Calculated properties

Q: What does mBEEF give for a (101)-oriented slab of Rh5Al (~11 Å thick ({331} of the parent cubic lattice))?
A: The work function is 4.6 eV.

Q: What does DFT-r2SCAN give for Ir at the Si position (Ir_Si) (site 2 of 2) in kyanite (Al2SiO5) in P-1, #2 (sublattice concentration 1/4) (remark: doubtful)?
A: The calculated widest gap near the Fermi level is 2.240 eV.
In the lab, undoped Al2SiO5 (kyanite, P-1) shows a band gap of 9.4 eV (300 K, normal-incidence specular reflectance).

Task: estimate the DFT (LDA) result for an orthorhombic Ga2AsSb(110) slab in Pmn21, #31 (t_film = 8.1 Å).
Answer: ionization potential 4.8 eV

Task: estimate the DFT-HSE06 result for As substituting for P in RbKAuP in Ama2 (1 in 8).
Answer: calculated widest gap near the Fermi level 1.555 eV and calculated gap between filled and empty levels 1.555 eV